First-principles data

At the r2SCAN meta-GGA level, CuTbGe [P63/mmc] (NM calculation) shows a bulk modulus of 98 GPa.

According to DFT (PBE), AuYO2 [P63/mmc] has a calculated band gap of 2.8 eV.

According to r2SCAN+D4, SiH2Br2 [P21/m] has a formation energy of -0.5 eV/atom.

According to r2SCAN+rVV10, rubidium magnesium chloride [P63/mmc] has a calculated band gap of 5.8 eV.

According to r2SCAN meta-GGA, Ag2Li3F12 [Cmm2] has a calculated band gap of 0.0 eV.

According to r2SCAN meta-GGA, B3O4Cl [Cmc21] has a volume of 15 Å³/atom.

At the r2SCAN+rVV10 level, ThP2S6 [P42/m] shows an energy to give off solid S of 0.48 eV per S atom and a mass that the first step gives off as S of 26.4 %.

At the r2SCAN+rVV10 level, half-Heusler PdScSb shows a formation energy of -1.1 eV/atom.

At the DFT (PBEsol) level, BiSm2 [I4/mmm] shows an energy to lift an f electron into the empty bands, in the Hubbard-I limit of 5.4 eV.

At the r2SCAN meta-GGA level, RhKF6 [R-3] shows an energy to give off F2 of 2.30 eV per molecule and a mass that the first step gives off as F2 of 7.4 %.

At the r2SCAN+rVV10 level, KLiPbCl6 [P-31c] shows a density of 3.08 g/cm³ and a cohesive energy of 3.01 eV/atom.

According to r2SCAN meta-GGA, In5Ni8Co [Amm2] (remark: the magnetic order is undecided) has a magnetic moment of 0.0 μB/atom.

According to DFT (PBE), PdAsS [P213] has a density of 6.49 g/cm³, an energy above competing phases of -52 meV/atom, a cohesive energy of 3.61 eV/atom and a states at Fermi level of 0.52 per eV per atom.

At the DFT (PBEsol) level, Ni9Ti2Hf [P63/mmc] shows a magnetic moment of 0.0 μB/atom.

In experiments on S (monoclinic β, P21/c), the formation enthalpy is 0.3 kJ/mol (relative to rhombic sulfur). At the DFT (PBE) level, sulphur [P3121] (NM calculation) shows a formation energy of 0.0 eV/atom.

According to r2SCAN meta-GGA, YbMgSn [P63mc] has a volume of 25 Å³/atom.